Computed values

According to HSE12s, Hg1 W8 in I4/mmm has a volume of 16.2 Å³/atom.